r²SCAN+rVV10 run on (101) surface of α-cristobalite SiO2 with 4.9 Q³ silanols/nm², band of the Ru-C stretch of CH2 bonded to C and Ru (mixed with the skeletal bend at C bonded to three C and Ru; 2 modes per cell) at the reacting site after the step O-H* + Ru(EtCp)(dmpd) → O-Ru(dmpd)* + EtCpH (dmpd = 2,4-dimethylpentadienyl), cell covering 1.6 square nanometres (remark: such values missed their lab check in r2SCAN+rVV10; the product may have lower forms) finished: harmonic wavenumber (intensity-weighted mean) = 485 cm-1, harmonic wavenumber with D in place of H = 453 cm-1
DFT-r2SCAN run on 4H-SiC in P63mc, Mg on Si's site next to vanadium (V, which isn't a vacancy) on Si's site, 4H polytype, charge -2, C1 symmetry, local vibrational mode: the highest of 4, mostly of atoms other than the defect's Mg, in a phonon gap (remark: its lab check passed, but had no case like this) finished: harmonic wavenumber = 707 cm-1, harmonic wavenumber (²⁶Mg in place of ²⁴Mg at the defect's Mg) = 706 cm-1
r²SCAN+rVV10 run on hydroxylated hexagonal La2O3(0001), with 10.0 OH per nm², band of the bend of OH bonded to three La (mixed with the antisymmetric La-O stretch of OH bonded to three La; the 5th highest in wavenumber of 6 such; 6 modes per cell), 1.2 nm² cell (remark: such values missed their lab check in r2SCAN+rVV10; one of several forms of this termination) finished: harmonic wavenumber (intensity-weighted mean) = 515 cm-1, harmonic wavenumber with D in place of H = 406 cm-1
r²SCAN+rVV10 run on H/Si(100)-(2×1) at 1 ML coverage (one H on each dimerized Si), band of the C-C stretch of CH3 bonded to C (mixed with the C-C stretch of CH2 bonded to C and Si; one mode per cell) at the reacting site after the step Si-H* + Si(nPr)Cl3 → Si-Si(nPr)Cl2* + HCl, cell covering 1.2 square nanometres (remark: the product may have lower forms) finished: harmonic wavenumber = 1042 cm-1, harmonic wavenumber with D in place of H = 857 cm-1
r²SCAN+rVV10 run on pristine Ru(0001) slab, gain peak (mostly the umbrella of CH3 bonded to C) in the infrared difference spectrum (after less before, reacting groups only, field normal to the surface, 20 cm-1 line width) of the step SiH3(NiPr2) → SiH3* + NiPr2*, cell covering 1.0 square nanometres (remark: such values missed their lab check in r2SCAN+rVV10; the product may have lower forms) finished: harmonic wavenumber = 1372 cm-1
RPBE at r²SCAN's lattice run on β-silicon nitride, defect pair of Ge on the Si site and a Si antisite on the N site, charge +2, Cs symmetry, local vibrational mode: the highest of 3, mainly a stretch of N-Si (remark: may lie within the host's longitudinal optical band) finished: harmonic wavenumber = 1133 cm-1
r²SCAN+rVV10 run on hydroxylated α-Al2O3(0001), with 15.3 bridging OH per nm², gain peak (mostly the O-H stretch of weakly hydrogen-bonded OH bonded to two Al; the lower in wavenumber of 2 such) in the infrared difference spectrum (after less before, reacting groups only, field normal to the surface, 20 cm-1 line width) of the step Ru(chd)(CO)3 → Ru(chd)(CO)2* + CO (chd = 1,3-cyclohexadiene), 1.4 nm² cell (remark: such values missed their lab check in r2SCAN+rVV10; the product may have lower forms) finished: harmonic wavenumber = 3760 cm-1
PBEsol at r²SCAN's lattice run on m-hafnia, defect pair of Ta on the Hf site and the H interstitial, charge -1, C1 symmetry, local vibrational mode: the 2nd highest of 3 finished: harmonic wavenumber = 1252 cm-1
PBEsol at r²SCAN's lattice run on zinc-blende GaAs in F-43m, N on As's site next to Si on Ga's site, charge -1, Cs symmetry, local vibrational mode: the highest of 5, shared by the defect's Si and N finished: harmonic wavenumber (64-site cell, one k-point) = 788 cm-1
PBEsol at r²SCAN's lattice run on wurtzite AlN in P63mc, B on Al's site next to interstitial N, charge -1, Cs symmetry, local vibrational mode: the 2nd highest of 3 finished: harmonic wavenumber = 969 cm-1
DFT-PBEsol run on Mo(110), with half a layer of O in threefold hollows (2×1), band of the in-plane vibration of H bonded to three Mo (mixed with the up-and-down vibration of H bonded to three Mo; the higher in wavenumber of 2 such; 2 modes per cell) at the reacting site after the step H2 → H* + H* (H2 dissociates at a bond to H), 1.1 nm² cell (remark: such values missed their lab check in r2SCAN+rVV10; the product may have lower forms) finished: harmonic wavenumber (intensity-weighted mean) = 850 cm-1
DFT-r2SCAN run on wurtzite gallium(III) nitride in P63mc, defect pair of B on the Ga site and a N self-interstitial, charge +3, Cs symmetry, local vibrational mode: the 9th highest of 13, mostly of atoms other than the defect's N and B, in a phonon gap (remark: its lab check passed, but had no case like this) finished: harmonic wavenumber = 449 cm-1, harmonic wavenumber (¹⁵N in place of ¹⁴N at the defect's N) = 448 cm-1
DFT-PBEsol run on pristine Ir(111) slab, band of the bend of CH bonded to two C and Pt (the 4th highest in wavenumber of 4 such; one mode per cell) at the reacting site after the step Pt(MeCp)Me3 → C9H15Pt* + H* (Pt(MeCp)Me3 dissociates at a C-H bond of the ring's methyl), cell covering 1.0 square nanometres (remark: such values missed their lab check in r2SCAN+rVV10; the product may have lower forms) finished: harmonic wavenumber = 774 cm-1
PBEsol at r²SCAN's lattice run on beta-gallium(III) oxide in C2/m, defect pair of C on the O site and Ge on the Ga site, charge 0, at a 3-fold site of O and a 4-fold site of Ga, C1 symmetry, local vibrational mode: the 2nd highest of 2 (remark: its lab check passed, but had no case like this; may lie within the host's longitudinal optical band) finished: harmonic wavenumber = 834 cm-1
DFT-r2SCAN run on zinc-blende gallium(III) phosphide in F-43m, defect pair of N on the P site and S on the P site, charge +1, Cs symmetry, local vibrational mode: the 3rd highest of 3 finished: harmonic wavenumber = 459 cm-1, harmonic wavenumber (64-site cell, one k-point) = 468 cm-1, harmonic wavenumber (¹⁵N in place of ¹⁴N at the defect's N) = 445 cm-1